formula; symmetry; functional; result
KAu(SO4)2; P-1; r2SCAN shifted to the HSE06 gap; "long-wavelength refractive index 1.85; electronic part of the relative permittivity (εel) 3.41; refractive index at 589 nm 1.92; zero-frequency electronic birefringence Δn(0) 0.367; double refraction for 589 nm light 0.463; Abbe number Vd 14"
Na2ZnSi2S6; Cc; r2SCAN; ΔE(VB1–VB2) 0.02 eV
RbTb2CuS4; Cmcm; r2SCAN; "me* along a 0.31 m0; electron effective mass along b 0.98 m0; electron mass parallel to the c-axis 2.2 m0"
ZnMnTa2O8; C2; r2SCAN+U; "effective mass of holes in a direction inclined at 29° to [10−1] 4.6 m0; hole effective mass at 33° from the a* axis 5.5 m0; hole effective mass along [010] 7.8 m0"